Formula & Case & Theory & Shortest Na-S distance [Å] \\
\hline
isolated Na adatom on free-standing 1H-phase monolayer MoS$_{2}$ with one S vacancy in the top surface, strained biaxially by +2% (tensile) & adsorption from the upper side, relaxed & r²SCAN+rVV10 & 3.13 \\